We ran r2SCAN+D3(BJ) on Na$_2$Ba$_2$UO$_2$S$_4$ (P$\bar{1}$) (+3.6% uniaxial deformation along [001]) and found that its orientationally averaged effective hole mass (harmonic average) is 1.461 m_0, its E$_{strained}$ − E$_{unstrained}$ is 3.759 meV atom⁻¹ and its axial stress under uniaxial loading (tensile positive) is 1.511 GPa.
When Na$_3$TaSeTe$_3$ (R3m) is calculated with MVS, the orientationally averaged effective hole mass (harmonic average) is 0.464 m_0.
We ran DFT-r2SCAN on Fr$_3$NaBrCl$_3$ (Amm2) (remark: doubtful) and found that its orientationally averaged effective hole mass (harmonic average) is 1.469 m_0.
When C$_{16}$H$_4$Br$_4$N$_4$ (P$\bar{1}$) is calculated with MVS (remark: doubtful), the orientationally averaged effective hole mass (harmonic average) is 1.151 m_0.
When Cs$_4$BiAsO$_5$ (Cm) is calculated with AM05 (remark: doubtful), the orientationally averaged effective hole mass (harmonic average) is 3.835 m_0.
We ran rev-vdW-DF2 on CS$_2$ (carbon disulfide) (P4$_2$/mnm) (remark: doubtful) and found that its orientationally averaged effective hole mass (harmonic average) is 1.158 m_0.
We ran DFT (LDA) on Cs2CdAsH (P21/m) (remark: doubtful) and found that its orientationally averaged effective hole mass (harmonic average) is 2.916 m_0.
We ran GLLB-SC on MgGa$_2$SnN$_4$ (Pmm2) (remark: doubtful) and found that its orientationally averaged effective hole mass (harmonic average) is 1.738 m_0.
When triclinic magnesium pyrovanadate (ε$_{biax}$ = -1.5% in the (001) plane) is calculated with DFT-PBEsol (remark: doubtful), the orientationally averaged effective hole mass (harmonic average) is 2.459 m_0.
We ran DFT (LDA) on NaO (sodium peroxide) (Cmce) and found that its orientationally averaged effective hole mass (harmonic average) is 2.646 m_0, its isotropic shear modulus μ (Hill approximation) is 30.42 GPa, its E$_{Hill}$ is 78.00 GPa, its ν$_H$ is 0.282 and its aggregate compressional wave velocity V$_P$ is 6.136 km s⁻¹.
We ran DFT-r2SCAN on InGaZnO$_4$ (IGZO) (R3m) (ε$_{biax}$ = +1.5% in the (10$\bar{1}$0) plane) (remark: doubtful) and found that its orientationally averaged effective hole mass (harmonic average) is 1.213 m_0.
When HgO (P3221) (-1.5% biaxial strain in the (10-10) plane) is calculated with r2SCAN+D3(BJ) (remark: doubtful), the orientationally averaged effective hole mass (harmonic average) is 1.440 m_0.